DFT results

HSE06-D3(BJ)//r²SCAN+rVV10 with a ωB97M-V cluster correction predicts that the etch step (*N)2(*NH)SiH + HF(g) + H2O(g) → (*N)2(*NH)SiF + H2(g) + H2O(g) (HF replacing H, with H2O as the proton's relay) on β-Si$_3$N$_4$(0001) with 6.0 × 10¹⁴ NH$_2$/cm² and 6.0 × 10¹⁴ NH/cm² (lateral cell size: 1.50 nm²) (remark: not checked against measurements) has a simultaneous adsorption energy of both reactant molecules (below zero when bound) of -1.32 eV.
r²SCAN+rVV10 gives the etch step (*Ge)2(*GeH)GeH + HF(g) + H2O(g) → (*Ge)2GeHF + *GeH2 + H2O(g) (HF breaking the Ge-Ge dimer bond, with H2O as the proton's relay) on Ge(100)-(2×1):H with one H per dimer atom (lateral cell size: 1.28 nm²) (remark: not checked against measurements) a simultaneous adsorption energy of both reactant molecules (below zero when bound) of -0.85 eV.